Formula	Space group	System	Method	Remark	Result
ordered BaZr0.5Ti0.5O3	Fm-3m	point defect Sb(Ti), substituted fraction x = 1/4	BEEF-vdW	doubtful	total magnetic moment per cell 0.261 Bohr magnetons; largest single-site spin moment (m_max) 0.068 Bohr magnetons
HfZr2S6	-	point defect Ta(Hf) in a sheet, substituted fraction x = 1/4	DFT-PBEsol	doubtful: the k-mesh, or the interpolation on it, may be too coarse	total magnetic moment per cell 0.308 Bohr magnetons; largest single-site spin moment (m_max) 0.025 Bohr magnetons
Rb2AsP2	Fmmm	neutral point defect V(As), calculated in a cell of 30 atoms	DFT (LDA)	doubtful: the moment doesn't fit the electron count, so bands are partly filled on this k-mesh	total magnetic moment per cell 0.558 Bohr magnetons; largest single-site spin moment (m_max) 0.059 Bohr magnetons
wurtz-kesterite Li2CoSnS4	-	neutral point defect V(Sn), calculated in a cell of 32 atoms	DFT (LDA)	-	total magnetic moment per cell 15.9 Bohr magnetons; largest single-site spin moment (m_max) 2.456 Bohr magnetons
MoMn2Ga	P4/mmm	point defect W(Mo), x_W = 25%	DFT-PBEsol	doubtful	total magnetic moment per cell 2.272 Bohr magnetons
RbO4Br	Pnma	neutral point defect H(i), calculated in a cell of 48 atoms	DFT (r2SCAN)	-	total magnetic moment per cell 1 Bohr magnetons; largest single-site spin moment (m_max) 0.279 Bohr magnetons
AlSb	F-43m	Ru substituting for Al, 1 in 16	hybrid DFT (HSE06)	-	total magnetic moment per cell 1 Bohr magnetons; largest single-site spin moment (m_max) 0.516 Bohr magnetons
V2OF4	P-1	neutral point defect O(i), calculated in a cell of 28 atoms	PBEsol+U	-	total magnetic moment per cell 14 Bohr magnetons; largest single-site spin moment (m_max) 2.046 Bohr magnetons
cubic perovskite SrSiO3	-	point defect Nb(Si), x_Nb = 25%	hybrid DFT (HSE06)	-	total magnetic moment per cell 1 Bohr magnetons; largest single-site spin moment (m_max) 0.770 Bohr magnetons
MnCoO4	C2/m	point defect Cr(Mn), substituted fraction x = 1/6	DFT (r2SCAN)	-	total magnetic moment per cell 23 Bohr magnetons; largest single-site spin moment (m_max) 2.679 Bohr magnetons
BaSb2B2O7	R32	point defect Hf(Sb), substituted fraction x = 1/8	vdW-DF-cx	doubtful	total magnetic moment per cell 0.051 Bohr magnetons; largest single-site spin moment (m_max) 0.005 Bohr magnetons
pyrite-type ZnO2	-	point defect Fe(Zn), x_Fe = 25%	DFT (LDA)	doubtful: the moment doesn't fit the electron count, so bands are partly filled on this k-mesh	total magnetic moment per cell 1.804 Bohr magnetons; largest single-site spin moment (m_max) 1.133 Bohr magnetons
GaAlN2	P4/nmm	neutral Al vacancy, 32-atom cell	SCAN+rVV10	-	total magnetic moment per cell 2.985 Bohr magnetons; largest single-site spin moment (m_max) 0.438 Bohr magnetons
Sn2F3Cl	P2_13	neutral point defect V(Cl), calculated in a cell of 24 atoms	DFT (r2SCAN)	-	total magnetic moment per cell 1 Bohr magnetons; largest single-site spin moment (m_max) 0.027 Bohr magnetons
AgPS4	P-1	point defect Ge(P), substituted fraction x = 1/6	rVV10	doubtful: the moment doesn't fit the electron count, so bands are partly filled on this k-mesh	total magnetic moment per cell 0.739 Bohr magnetons; largest single-site spin moment (m_max) 0.095 Bohr magnetons
RbZn4As3	P4/mmm	neutral point defect V(As) (8-fold site), calculated in a cell of 32 atoms	DFT-PBEsol	doubtful	total magnetic moment per cell 0.000 Bohr magnetons; largest single-site spin moment (m_max) 0.000 Bohr magnetons
W4Se3Te5	P3m1	Sb substituting for Te (site 3 of 5), 1 in 15	rVV10	doubtful	total magnetic moment per cell 0.492 Bohr magnetons; largest single-site spin moment (m_max) 0.090 Bohr magnetons
MnSn2O2Cl2	-	point defect Te(Cl) in a sheet, substituted fraction x = 1/10	DFT-PBEsol	not the ground state	total magnetic moment per cell 24 Bohr magnetons; largest single-site spin moment (m_max) 4.122 Bohr magnetons
Ca2VO3	Immm	point defect N(O) (site 1 of 2), substituted fraction x = 1/24	AM05	-	total magnetic moment per cell 1 Bohr magnetons; largest single-site spin moment (m_max) 2.367 Bohr magnetons
NaAgF4	Fmmm	Ca substituting for Na, 1 in 4	DFT (r2SCAN)	doubtful	total magnetic moment per cell 1 Bohr magnetons
hexagonal YInO3	P6_3cm	point defect Ni(In), substituted fraction x = 1/6	DFT (r2SCAN)	doubtful	total magnetic moment per cell 3 Bohr magnetons; largest single-site spin moment (m_max) 1.989 Bohr magnetons
CaAg2O4	I41/a	Pd substituting for Ag, 1 in 8	DFT-PBEsol	-	total magnetic moment per cell 1 Bohr magnetons; largest single-site spin moment (m_max) 0.395 Bohr magnetons
MgAc2O4	I4/mmm	point defect P(O) (next to 2 Mg), substituted fraction x = 1/20	LDA (VWN)	-	total magnetic moment per cell 1 Bohr magnetons; largest single-site spin moment (m_max) 0.387 Bohr magnetons
Sr2Ag2NiO2Se2	I4/mmm	neutral point defect V(Ag), calculated in a cell of 36 atoms	HSE12s	doubtful: the run may have ended in a false, metastable or unconverged electronic or spin state	total magnetic moment per cell 2.06 Bohr magnetons; largest single-site spin moment (m_max) 1.744 Bohr magnetons
YBCO-124 (Ba2YCu4O8)	-	Co substituting for Cu (site 1 of 2), 25% Co	r2SCAN+rVV10	doubtful	total magnetic moment per cell 1.875 Bohr magnetons; largest single-site spin moment (m_max) 1.594 Bohr magnetons
RuAl2	I4/mmm	point defect Pb(Ru), x_Pb = 11.1%	DFT-PBEsol	doubtful	total magnetic moment per cell 0.462 Bohr magnetons; largest single-site spin moment (m_max) 0.090 Bohr magnetons
CoNi2Zn	I4/mmm	point defect Pt(Co), substituted fraction x = 1/8	DFT-PBEsol	doubtful	total magnetic moment per cell 17.31 Bohr magnetons
ordered Ga0.75Al0.25As	P3m1	neutral point defect V(Ga) (site 1 of 6), calculated in a cell of 48 atoms	DFT (r2SCAN)	doubtful: the moment doesn't fit the electron count, so bands are partly filled on this k-mesh	total magnetic moment per cell 2.027 Bohr magnetons; largest single-site spin moment (m_max) 0.326 Bohr magnetons
InNbO4	Pnc2	point defect Si(In), substituted fraction x = 1/4	WC	-	total magnetic moment per cell 1 Bohr magnetons; largest single-site spin moment (m_max) 0.435 Bohr magnetons
Na3GaF6	R-3	point defect Pb(Ga), substituted fraction x = 1/4	DFT-PBEsol	-	total magnetic moment per cell 1 Bohr magnetons; largest single-site spin moment (m_max) 0.221 Bohr magnetons
Cd3S2Te	Fdd2	point defect Bi(Te), substituted fraction x = 1/4	DFT (r2SCAN)	-	total magnetic moment per cell 1 Bohr magnetons; largest single-site spin moment (m_max) 0.299 Bohr magnetons
HfNbV2O8	Cm	point defect Ta(V) (6-fold site), substituted fraction x = 1/6	hybrid DFT (HSE06)	-	total magnetic moment per cell 9 Bohr magnetons; largest single-site spin moment (m_max) 1.645 Bohr magnetons